* monolayer of MoS2, then modified (S replaced by 2 O: 5.7 per nm²), recoil ejection of Mo from the surface, Mo kicked along the outward surface normal, bonded by 3 Mo-S and 3 Mo-O bonds, 3.67 Å beneath the topmost atom, 1.40 nm² supercell, T = 0 K: r2SCAN molecular dynamics (remark: not checked against measurements) outward kinetic energy left to the Mo once it has escaped (estimated after a recoil of 16.57 eV) 0.74 eV, outward kinetic energy left to the Mo once it has escaped (estimated after a recoil of 18.71 eV) 3.21 eV
* (100)-oriented molybdenum with 2.5 × 10¹⁴ fluorine atoms/cm² added to its bare surface, recoil ejection of Mo from the surface, kick along the outward normal to Mo, 9 Mo-Mo and 1 Mo-F bonds to the surface, 1.70 Å below the highest atom, 0.79 nm² cell at 0 K: r2SCAN molecular dynamics (remark: not checked against measurements) outward kinetic energy left to the Mo once it has escaped (estimated after a recoil of 7.291 eV) 0.15 eV, outward kinetic energy left to the Mo once it has escaped (estimated after a recoil of 7.909 eV) 0.70 eV, outward kinetic energy left to the Mo once it has escaped (estimated after a recoil of 10.32 eV) 2.83 eV